Calculated properties

Compound & Symmetry & Case & Method & Remark & Result \\
\hline
GaAs2 & No. 205 & - & rSCAN & doubtful & density of states within about 0.4 eV of the Fermi level 0.491 states/eV per atom \\
Al2Te2S & No. 1 & - & r2SCAN & - & mean distance from S to its 2 nearest neighbours 2.335 Å \\
MgCd2S3 & No. 119 & - & LDA & - & volume 23.1 Å³ per atom \\
CaHfN2 & No. 129 & - & mBEEF & - & theoretical band gap 2.19 eV \\
PbZn4SSe4 & No. 160 & - & r2SCAN & - & mean electron effective mass 0.91 electron masses \\
BeHgS2 & No. 122 & - & HSE06 & doubtful: it includes the strain energy of another functional's geometry & energy relative to the P-4m2 structure -56.77 meV/atom \\
Sr4Au4Bi3Sb & No. 215 & - & PBEsol & doubtful & density of states within about 0.4 eV of the Fermi level 0.140 states/eV per atom \\
SrMgScPt2 & No. 22 & - & PBEsol & - & density of states within about 0.4 eV of the Fermi level 0.502 states/eV per atom \\
ordered Al0.5Ga1.5S3 & No. 1 & - & r2SCAN & - & mean electronic relative permittivity 5.202; long-wavelength refractive index (mean over directions) 2.281 \\
ErSi2 & No. 191 & - & PBEsol+U & not the ground state; doubtful: the run may have ended in a false, metastable or unconverged electronic or spin state & net magnetic moment 0.70 μB per atom \\
LiNbIrIn & No. 216 & - & BLYP & - & elastic constant C44 77.53 GPa; Poisson's ratio (Hill average) 0.322; longitudinal speed of sound in a polycrystal 4.699 km/s; transverse speed of sound in a polycrystal 2.405 km/s; elastic Debye temperature 313.1 K \\
LiAlSnS4 & No. 82 & - & r2SCAN & - & mean electron effective mass 0.51 electron masses \\
ZrCuAl2 & P4/mmm & - & PBEsol & - & density of states within about 0.2 eV of the Fermi level 0.394 states/eV per atom; mean Fermi velocity 5.447 10⁵ m/s; shear modulus (Hill average) 77.22 GPa; Young's modulus (Hill average) 190.7 GPa; elastic constant C11 201.6 GPa; elastic constant C12 79.89 GPa \\
AlBiO3 & No. 12 & biaxially strained by +2% in the (001) plane & r2SCAN & - & energy relative to the unstrained cell 5.159 meV/atom; mean in-plane stress, positive in tension 3.440 GPa \\
AgCu2AsTe4 & No. 31 & - & PBEsol & - & volume 27.2 Å³ per atom \\
ZrVN2 & No. 174 & - & HISS & - & theoretical band gap 0.00 eV \\